DFT results

formula, symmetry, method, remark, result
BaYAgTe2S, Cmcm, r²SCAN+rVV10, -, elastic constant (C11) 85.1 GPa; elastic constant (C12) 30.2 GPa; elastic constant (C13) 28.0 GPa; elastic constant (C22) 70.3 GPa; elastic constant (C23) 31.8 GPa; elastic constant (C33) 96.6 GPa
SrTaF7, No. 11, DFT (r2SCAN), -, elastic constant (C46) -5.0 GPa
NaMg3(HAsO4)2(AsO4), No. 15, DFT (r2SCAN), -, elastic constant (C46) 7.1 GPa
YAu3F12, R-3c, DFT (r2SCAN), -, elastic constant (C11) 91.4 GPa; elastic constant (C12) 37.4 GPa; elastic constant (C13) 40.3 GPa; elastic constant (C33) 48.9 GPa; elastic constant (C44) 14.6 GPa; elastic constant (C14) 7.3 GPa
Ni3PtAl4, No. 146, DFT (r2SCAN), -, elastic constant (C11) 286 GPa; elastic constant (C12) 115 GPa; elastic constant (C13) 128 GPa; elastic constant (C33) 286 GPa; elastic constant (C44) 95.8 GPa; elastic constant (C14) 6.2 GPa
Ag2CrF7, No. 15, r²SCAN+U, -, elastic constant (C46) 5.8 GPa
Cu3CoO6, No. 65, r²SCAN+U, -, elastic constant (C44) 46.1 GPa; elastic constant (C55) 54.9 GPa; elastic constant (C66) 79.3 GPa
SrIn2F6, No. 15, DFT (r2SCAN), elastically unstable, elastic constant (C44) -3.9 GPa; elastic constant (C55) 21.4 GPa; elastic constant (C66) 14.0 GPa; elastic constant (C15) 8.5 GPa; elastic constant (C25) -7.1 GPa; elastic constant (C35) 7.3 GPa
ordered PdGa0.5Al0.5, No. 4, DFT (r2SCAN), -, elastic constant (C46) -2.9 GPa
monoclinic lanthanum tantalate, No. 14, DFT (r2SCAN), -, elastic constant (C44) 109 GPa; elastic constant (C55) 48.9 GPa; elastic constant (C66) 30.6 GPa; elastic constant (C15) -0.8 GPa; elastic constant (C25) 7.4 GPa; elastic constant (C35) -20.3 GPa
Ti2VS4, No. 12, DFT (r2SCAN), -, elastic constant (C44) 72.3 GPa; elastic constant (C55) 64.7 GPa; elastic constant (C66) 62.0 GPa; elastic constant (C15) -12.5 GPa; elastic constant (C25) 5.1 GPa; elastic constant (C35) 15.6 GPa
TbNiIn, P-62m, DFT (r2SCAN), -, elastic constant (C11) 125 GPa; elastic constant (C12) 74.5 GPa; elastic constant (C13) 86.2 GPa; elastic constant (C33) 97.5 GPa; elastic constant (C44) 53.1 GPa
Dy3Ni6Al2, No. 229, DFT (r2SCAN), -, elastic constant (C11) 164 GPa; elastic constant (C12) 83.3 GPa; elastic constant (C44) 70.3 GPa
Na2Cd2TeO6, C2/m, DFT (r2SCAN), -, elastic constant (C46) -6.3 GPa
Mg5Ag4Au, No. 123, DFT (r2SCAN), -, elastic constant (C11) 93.0 GPa; elastic constant (C12) 65.5 GPa; elastic constant (C13) 65.8 GPa; elastic constant (C33) 91.9 GPa; elastic constant (C44) 55.0 GPa; elastic constant (C66) 55.9 GPa
La2RhAu3Al4, No. 115, DFT (r2SCAN), -, elastic constant (C11) 165 GPa; elastic constant (C12) 62.4 GPa; elastic constant (C13) 90.1 GPa; elastic constant (C33) 141 GPa; elastic constant (C44) 46.0 GPa; elastic constant (C66) 21.2 GPa
NiCuZn, No. 15, DFT (r2SCAN), -, elastic constant (C46) -30.4 GPa
Ni2Fe3Nb(PO4)6, No. 146, r²SCAN+U, -, elastic constant (C15) -1.9 GPa
Bi6ZnO4(AsO4)4, No. 1, DFT (r2SCAN), -, elastic constant (C45) 9.7 GPa; elastic constant (C46) 0.2 GPa; elastic constant (C56) 5.2 GPa
La4YGa5, No. 123, DFT (r2SCAN), -, elastic constant (C11) 80.5 GPa; elastic constant (C12) 45.1 GPa; elastic constant (C13) 50.2 GPa; elastic constant (C33) 76.8 GPa; elastic constant (C44) 42.5 GPa; elastic constant (C66) 48.1 GPa
HfZr3Rh2, P4mm, DFT (r2SCAN), -, elastic constant (C11) 216 GPa; elastic constant (C12) 122 GPa; elastic constant (C13) 110 GPa; elastic constant (C33) 191 GPa; elastic constant (C44) 65.4 GPa; elastic constant (C66) 58.0 GPa
CuGa, No. 12, DFT (r2SCAN), -, elastic constant (C44) 55.3 GPa; elastic constant (C55) 69.5 GPa; elastic constant (C66) 63.0 GPa; elastic constant (C15) 7.9 GPa; elastic constant (C25) -5.6 GPa; elastic constant (C35) -0.7 GPa
Bi4As3Te, No. 6, r²SCAN+rVV10, -, elastic constant (C11) 74.4 GPa; elastic constant (C12) 24.1 GPa; elastic constant (C13) 42.6 GPa; elastic constant (C22) 87.2 GPa; elastic constant (C23) 34.8 GPa; elastic constant (C33) 43.2 GPa
C12H8CdN4O2, No. 14, r²SCAN+rVV10, -, elastic constant (C11) 70.3 GPa; elastic constant (C12) 16.2 GPa; elastic constant (C13) 24.0 GPa; elastic constant (C22) 31.6 GPa; elastic constant (C23) 21.7 GPa; elastic constant (C33) 26.2 GPa
Zr4O5N2, No. 1, DFT (r2SCAN), -, elastic constant (C24) 0.5 GPa; elastic constant (C25) -0.2 GPa; elastic constant (C26) 28.7 GPa; elastic constant (C34) -0.2 GPa; elastic constant (C35) 0.5 GPa; elastic constant (C36) -32.7 GPa
Sr2IrSn2, No. 12, DFT (r2SCAN), -, elastic constant (C46) 5.9 GPa
Rh6CuIn5, No. 65, DFT (r2SCAN), -, elastic constant (C44) 94.1 GPa; elastic constant (C55) 94.9 GPa; elastic constant (C66) 50.9 GPa
SbP2, No. 12, r²SCAN+rVV10, -, elastic constant (C46) -6.4 GPa
CuAu4Zn2Al, No. 166, DFT (r2SCAN), -, elastic constant (C11) 204 GPa; elastic constant (C12) 122 GPa; elastic constant (C13) 101 GPa; elastic constant (C33) 212 GPa; elastic constant (C44) 22.0 GPa; elastic constant (C14) -24.8 GPa
K-phase YSiO2N, No. 15, DFT (r2SCAN), -, elastic constant (C44) 88.3 GPa; elastic constant (C55) 104 GPa; elastic constant (C66) 54.7 GPa; elastic constant (C15) 11.5 GPa; elastic constant (C25) 12.1 GPa; elastic constant (C35) -6.8 GPa
LaAuS2, No. 57, DFT (r2SCAN), -, elastic constant (C44) 37.2 GPa; elastic constant (C55) 25.2 GPa; elastic constant (C66) 28.4 GPa
K2ZrH6, No. 40, DFT (r2SCAN), -, elastic constant (C11) 103 GPa; elastic constant (C12) 20.0 GPa; elastic constant (C13) 13.7 GPa; elastic constant (C22) 55.9 GPa; elastic constant (C23) 19.2 GPa; elastic constant (C33) 60.8 GPa